W3Se2S4 (P3m1) by r²SCAN+rVV10 => mean Bader charge (W) 1.36 e, mean Bader charge (Se) -0.56 e, mean Bader charge (S) -0.74 e
HfKCsS3 (C2/c, monoclinic) by r²SCAN+rVV10 => distance to the next valence band 0.08 eV
IrSrAs (I4_1md, tetragonal) by r²SCAN => formation energy -0.82 eV per atom
Al7Cu10 (C2/m, monoclinic) by r²SCAN => mean Bader charge (Cu) -1.08 e, mean Bader charge (Al) 1.54 e
CsTlZnF4 (P21/m) by r²SCAN => r2SCAN gap without the coupling 4.03 eV
PuTlH2Br8 (P-1, triclinic) by r²SCAN+rVV10 => elastic constant (C11) 16.3 GPa, elastic constant (C12) 6.2 GPa, elastic constant (C13) 7.7 GPa, elastic constant (C22) 18.5 GPa, elastic constant (C23) 7.6 GPa, elastic constant (C33) 24.1 GPa
BaInP (P3m1) by r²SCAN+rVV10 => electron mass (in the ab plane) 0.82 m_e, electron mass (along c) 0.70 m_e
In2AuCuPd2Zr2 (P-4m2, tetragonal) by r²SCAN => interband ε2 (0.5 eV) 28, interband ε2 (0.75 eV) 27, interband ε2 (1 eV) 27, interband ε2 (1.25 eV) 25, interband ε2 (1.5 eV) 21, interband ε2 (2 eV) 11